Simulation summary

With optB88-vdW, we obtain for the neutral zinc vacancy (site 1 of 6) in Zn6S5Se (space group P3m1, No. 156) (periodic cell with 36 atoms) a calculated widest gap near the Fermi level of 1.982 eV and a calculated gap between filled and empty levels of 0.000 eV.